Simulation summary

Within r2SCAN+SOC, a substitutional Pt impurity at the Ir site (11-fold site) in In2Ir3Zr2 [R-3m] (Pt doping level: 8.33%) is found to have a density of electronic states g(E) within roughly 0.4 eV on either side of the Fermi level of 0.313 states/eV per atom.